DFT results

tungsten monocarbide (space group P$\bar{6}$m2, no. 187), suspended (0001)-oriented film, 1.28 nm in thickness,, 9-atomic-layer slab, W termination on both surfaces, ordered F overlayer adsorbed on the upper one at a coverage of 6.8 atoms/nm², 300 K, current ∥ [11$\bar{2}$0] by RPBE on rescaled r2SCAN geometries (remark: not checked against measurements) -> conductance per unit width in the ballistic limit (Fermi energy shifted by -0.2 eV) 5.73 G₀/nm, conductance per unit width in the ballistic limit (Fermi energy shifted by -0.1 eV) 5.61 G₀/nm, conductance per unit width in the ballistic limit (Fermi energy shifted by +0.1 eV) 5.90 G₀/nm, conductance per unit width in the ballistic limit (Fermi energy shifted by +0.2 eV) 5.91 G₀/nm
copper dialuminide (space group I4/mcm, no. 140), suspended (101)-oriented film, 1.12 nm in thickness,, conduction along [010] at 300 K, slab of 18 atomic layers cleaved to leave Al 0.34 Å above the underlying Cu plane on each face, ordered array of 4.3 Cl adatoms per nm² on the upper face by PBEsol on rescaled r2SCAN geometries (remark: not checked against measurements) -> width-normalised Sharvin conductance G$_{Sh}$/W 7.04 G₀/nm, conductance per unit cross-section in the ballistic limit 0.485 ×10¹⁵ S/m², (G$_{bal}$/A)/(G$_{bal}$/A)_bulk 0.508, σ/σ$_{bulk}$ in the constant relaxation time approximation with τ = τ$_{bulk}$ 0.293
Mo$_3$Al (space group Pm$\bar{3}$n, no. 223), suspended (100)-oriented film, 1.42 nm in thickness,, thickness: 11 atomic layers, termination: Al/Mo on each face, T = 300 K, J ∥ more conductive in-plane <100> axis by r2SCAN (remark: not checked against measurements) -> conductance per unit width in the ballistic limit (Fermi energy shifted by -0.2 eV) 9.22 G₀/nm, conductance per unit width in the ballistic limit (Fermi energy shifted by -0.1 eV) 10.1 G₀/nm, conductance per unit width in the ballistic limit (Fermi energy shifted by +0.1 eV) 10.5 G₀/nm, conductance per unit width in the ballistic limit (Fermi energy shifted by +0.2 eV) 11.3 G₀/nm
Al$_3$Hf (space group I4/mmm, no. 139), suspended (101)-oriented film, 2.96 nm in thickness,, D0₂₂ structure, 33 atomic layers, Al-terminated on both faces with the cut 0.90 Å above the next Al layer, 300 K, current along [1$\bar{1}$$\bar{1}$] by r2SCAN (remark: not checked against measurements; partly reconstructed from the ideal cut) -> conductance per unit width in the ballistic limit (Fermi energy shifted by -0.2 eV) 17.5 G₀/nm, conductance per unit width in the ballistic limit (Fermi energy shifted by -0.1 eV) 16.2 G₀/nm, conductance per unit width in the ballistic limit (Fermi energy shifted by +0.1 eV) 13.7 G₀/nm, conductance per unit width in the ballistic limit (Fermi energy shifted by +0.2 eV) 12.4 G₀/nm
OsAl (space group Pm$\bar{3}$m, no. 221), suspended (110)-oriented film, 0.64 nm in thickness,, 3-layer slab at 300 K, current in the [1$\bar{1}$0] direction by PBEsol + non-self-consistent spin-orbit coupling on rescaled r2SCAN geometries (remark: not checked against measurements) -> width-normalised Sharvin conductance G$_{Sh}$/W 7.56 G₀/nm, conductance per unit cross-section in the ballistic limit 0.922 ×10¹⁵ S/m², (G$_{bal}$/A)/(G$_{bal}$/A)_bulk 0.737, σ/σ$_{bulk}$ in the constant relaxation time approximation with τ = τ$_{bulk}$ 0.520
TiSi2 (space group Cmcm), free-standing 1.07 nm thick (001) film, 6 atomic layers, 300 K, current along [100] by r2SCAN (remark: not checked against measurements) -> width-normalised Sharvin conductance G$_{Sh}$/W 5.42 G₀/nm, conductance per unit cross-section in the ballistic limit 0.392 ×10¹⁵ S/m², (G$_{bal}$/A)/(G$_{bal}$/A)_bulk 1.08, σ/σ$_{bulk}$ in the constant relaxation time approximation with τ = τ$_{bulk}$ 1.03
Al$_2$Sc (space group Fd$\bar{3}$m, no. 227), suspended (111)-oriented film, 2.84 nm in thickness,, 25 atomic planes, Al termination top and bottom, bulk-truncated d$_{12}$(Al–Sc) = 1.64 Å, 300 K, I ∥ [10$\bar{1}$] by RPBE on rescaled r2SCAN geometries (remark: not checked against measurements) -> width-normalised Sharvin conductance G$_{Sh}$/W 15.5 G₀/nm, conductance per unit cross-section in the ballistic limit 0.419 ×10¹⁵ S/m², (G$_{bal}$/A)/(G$_{bal}$/A)_bulk 0.785, σ/σ$_{bulk}$ in the constant relaxation time approximation with τ = τ$_{bulk}$ 0.633
metallic silver (space group Fm$\bar{3}$m, no. 225), suspended (111)-oriented film, 1.19 nm in thickness,, slab of 5 atomic layers, ordered O adlayer (6.9 atoms/nm²) on the top surface, 300 K, transport along [1$\bar{2}$1] by RPBE on rescaled r2SCAN geometries (remark: not checked against measurements) -> width-normalised Sharvin conductance G$_{Sh}$/W 9.97 G₀/nm, conductance per unit cross-section in the ballistic limit 0.636 ×10¹⁵ S/m², (G$_{bal}$/A)/(G$_{bal}$/A)_bulk 0.766, σ/σ$_{bulk}$ in the constant relaxation time approximation with τ = τ$_{bulk}$ 0.547, majority-spin fraction of the ballistic conductance 54 %, ballistic conductance relative to the clean film along the same crystal direction 0.761
tantalum(IV) carbide (space group Fm$\bar{3}$m, no. 225), suspended (111)-oriented film, 2.97 nm in thickness,, 23 atomic layers thick, Ta-terminated top and bottom, current in the [1$\bar{2}$1] direction at 300 K by PBEsol + non-self-consistent spin-orbit coupling on rescaled r2SCAN geometries (remark: not checked against measurements) -> conductance per unit width in the ballistic limit (Fermi energy shifted by -0.2 eV) 22.1 G₀/nm, conductance per unit width in the ballistic limit (Fermi energy shifted by -0.1 eV) 21.7 G₀/nm, conductance per unit width in the ballistic limit (Fermi energy shifted by +0.1 eV) 19.7 G₀/nm, conductance per unit width in the ballistic limit (Fermi energy shifted by +0.2 eV) 22.7 G₀/nm
scandium trialuminide (space group Pm$\bar{3}$m, no. 221), suspended (110)-oriented film, 1.3 nm in thickness,, 9-atomic-layer slab, Al termination on both surfaces, ordered H overlayer adsorbed on the upper one at a coverage of 4.2 atoms/nm², 300 K, current ∥ [1$\bar{1}$0] by r2SCAN (remark: not checked against measurements) -> conductance per unit width in the ballistic limit (Fermi energy shifted by -0.2 eV) 7.79 G₀/nm, conductance per unit width in the ballistic limit (Fermi energy shifted by -0.1 eV) 8.15 G₀/nm, conductance per unit width in the ballistic limit (Fermi energy shifted by +0.1 eV) 7.43 G₀/nm, conductance per unit width in the ballistic limit (Fermi energy shifted by +0.2 eV) 6.93 G₀/nm
molybdenum (space group Im$\bar{3}$m, no. 229), suspended (111)-oriented film, 0.46 nm in thickness,, 5-layer slab at 300 K, current in the [1$\bar{2}$1] direction by r2SCAN (remark: not checked against measurements; very sensitive to the Fermi level) -> conductance per unit width in the ballistic limit (Fermi energy shifted by +0.1 eV) 1.06 G₀/nm